Calculated properties

Formula, System, Theory, Remark, Binding energy of the reactant to the surface (negative if bound) [eV], Reaction energy with reactants and products at infinite separation [eV], Relative energy of the adsorbed product state before desorption (separated reactants = 0) [eV], Desorption energy E_des of the gaseous product [eV]
α-cristobalite SiO2(101) with 4.9 single silanols per nm², "reaction Ge-O-H* + SiCl4 → Ge-O-SiCl3* + HCl (next cycle's ligand exchange; following O-H* + GeCl4 → O-GeCl3* + HCl and then O-GeCl3* + H2O → O-GeCl2(OH)* + HCl and then O-GeCl2(OH)* + H2O → O-GeCl(OH)2* + HCl and then O-GeCl(OH)2* + H2O → O-Ge(OH)3* + HCl; the grafted Ge is bonded to one O of the surface), 1.63 nm² cell", HSE06-D3(BJ)//r²SCAN+rVV10 with a ωB97M-V cluster correction, not checked against measurements, -0.48, -0.54, -0.81, 0.27